Computed values

the gas-phase reaction MoOCl4 + SiH3OH → Mo(OSiH3)(OH)Cl4, second reactant: a molecular model of a lone silanol, in its smallest model; surface modeled: silica
functional: ωB97M-V//ωB97X-D3(BJ) (ωB97X-V for some structures)
remark: not checked against measurements
enthalpic barrier at 298 K from infinitely separated reactants along the singlet reaction path: 104.5 kJ/mol